Computed values

Q: What does HSE06 give for HoPO4 (holmium(III) phosphate) (space group I4_1/amd, no. 141) (remark: 4f levels left out)?
A: The calculated E_g is 8.06 eV.

Q: What does r2SCAN give for HfMnB4 (space group Pbam, no. 55)?
A: The single-crystal elastic constant C11 is 552 GPa, the single-crystal elastic constant C12 is 99.0 GPa, the single-crystal elastic constant C13 is 111 GPa, the single-crystal elastic constant C22 is 546 GPa, the single-crystal elastic constant C23 is 115 GPa and the single-crystal elastic constant C33 is 436 GPa.

Task: estimate the r²SCAN+rVV10 result for C16H14O10 (space group P-1, no. 2).
Answer: H–O nearest-neighbor distance 0.97 angstrom, C–H nearest-neighbor distance 1.08 angstrom, C–O nearest-neighbor distance 1.23 angstrom and C–C nearest-neighbor distance 1.38 angstrom

Task: estimate the r2SCAN result for LaYIn (space group I4mm, no. 107).
Answer: unscreened plasma frequency 2.70 eV, Fermi-surface rms average of v_F 3.78 ×10⁵ m/s, ρ_0λ product 29.4 ×10⁻¹⁶ Ω m², ħω_p,min 1.17 eV, Drude plasma energy (maximum over directions) 3.20 eV and ρλ product along the best axis 21.4 ×10⁻¹⁶ Ω m²

Task: estimate the r²SCAN+rVV10 result for BaZnOTe (space group P6_3mc, no. 186).
Answer: linear pressure coefficient of E_g 49.3 meV/GPa, calculated derivative of the band gap with respect to ln V -2.44 eV, calculated dE_g^dir/d ln V -2.44 eV and hydrostatic bulk modulus 49.6 GPa

Q: What does r2SCAN give for LiTaOsGe (space group F-43m, no. 216)?
A: The E_form is -0.39 eV per atom.

Task: estimate the r2SCAN result for La2FeCuN (space group P4/mmm, no. 123).
Answer: CIE 1976 lightness 74, color coordinate a* -2, b* 0.00 and colour coordinate C* (CIELAB) 2

Q: What does r2SCAN give for LaYPd2 (space group P2_1/m, no. 11)?
A: The E_form is -0.88 eV per atom.

Q: What does r2SCAN give for NaPF6·H2O (space group Pnna, no. 52)?
A: The 2p-projected electron count per F site in the occupied bands is 5.6 and the centroid of the occupied F 2p PDOS (E_VBM = 0) is -3.05 eV.

Q: What does r²SCAN+rVV10 give for Rb2NbBr5Cl (space group I4mm, no. 107)?
A: The in-plane electron effective mass m*_ab is 2.0 m0 and the electron effective mass m_e* along the c direction is 1.2 m0.

Q: What does r2SCAN give for CrFe4Pd (space group F-43m, no. 216)?
A: The V_zz at the Cr nucleus is 0.00 ×10²¹ V/m², the V_zz at the Fe nucleus is -9.99 ×10²¹ V/m², the EFG asymmetry (Fe) is 0.00 and the V_zz at the Pd nucleus is 0.00 ×10²¹ V/m².

Task: estimate the r2SCAN result for GdAgO2 (space group P6_3/mmc, no. 194).
Answer: E_form -2.38 eV per atom

Task: estimate the r2SCAN result for Sn-119 Moessbauer spectrometry of Mn2ZrSnO6 (space group R3, no. 146).
Answer: Sn isomer shift relative to CaSnO3 or SnO2 0.12 mm/s, quadrupole splitting (QS) at the Sn site -0.13 mm/s, V_zz at the Sn nucleus 1.53 ×10²¹ V/m² and EFG asymmetry (Sn) 0.00

Task: estimate the r²SCAN+U result for CaVP4O12 (space group C2/c).
Answer: single-crystal elastic constant C46 -15.4 GPa

Task: estimate the r²SCAN+rVV10 result for Y3Sc3RuBi2 (space group P-62m, no. 189).
Answer: calculated band-gap energy (incl. SOC) 0.00 eV

Q: What does r2SCAN give for KHoBeF6 (space group P2_1/m, no. 11)?
A: The V_zz at the K nucleus is 0.72 ×10²¹ V/m², the EFG asymmetry (K) is 0.78, the unsigned quadrupole coupling constant (QCC) of K is 1.05 MHz, the highest NQR transition frequency for K is 0.577 MHz, the V_zz at the Be nucleus is -0.087 ×10²¹ V/m² and the EFG asymmetry (Be) is 0.76.